Simulation summary

DD-PBE0 predicts that H_i in a-In-Zn-O (In:Zn = 1:2) (remark: a learned potential made the glass; not checked against measurements; some of its traps are shallow in r2SCAN, and may ionise in a larger cell) has a between-site standard deviation of EOH − E_hydride (charge state -1, OH adjacent to two trapped electrons) of 0.50 eV.

HSE06 (relaxed in HSE06) predicts that H_i in a-In-Ga-Zn-O (In:Ga:Zn = 10:1:1) (remark: a learned potential made the glass; not checked against measurements; some of its traps are shallow in r2SCAN, and may ionise in a larger cell) has a between-site standard deviation of EOH − E_hydride (charge state -1, OH adjacent to two trapped electrons) of 0.35 eV.

HISS gives H_i in a-In-Ga-Zn-O (In:Ga:Zn = 5:1:6) (remark: a learned potential made the glass; not checked against measurements; some of its traps are shallow in r2SCAN, and may ionise in a larger cell) a between-site standard deviation of EOH − E_hydride (charge state -1, OH adjacent to two trapped electrons) of 0.44 eV.

HISS gives H_i in a-In-Ga-Zn-O (In:Ga:Zn = 1:1:4) (remark: a learned potential made the glass; not checked against measurements; some of its traps are shallow in r2SCAN, and may ionise in a larger cell) a between-site standard deviation of EOH − E_hydride (charge state -1, OH adjacent to two trapped electrons) of 0.46 eV.

HSE06 (relaxed in HSE06) predicts that H_i in a-In-Ga-Zn-O (In:Ga:Zn = 3:1:2) (remark: a learned potential made the glass; not checked against measurements; some of its traps are shallow in r2SCAN, and may ionise in a larger cell) has a between-site standard deviation of EOH − E_hydride (charge state -1, OH adjacent to two trapped electrons) of 0.44 eV.

HSE06 predicts that H_i in a-In-Ga-Zn-O (In:Ga:Zn = 1:1:2) (remark: a learned potential made the glass; not checked against measurements; some of its traps are shallow in r2SCAN, and may ionise in a larger cell) has a between-site standard deviation of EOH − E_hydride (charge state -1, OH adjacent to two trapped electrons) of 0.34 eV.

HISS predicts that H interstitial in amorphous InGaZnO4 (remark: a learned potential made the glass; not checked against measurements; some of its traps are shallow in r2SCAN, and may ionise in a larger cell) has a between-site standard deviation of EOH − E_hydride (charge state -1, OH adjacent to two trapped electrons) of 0.52 eV.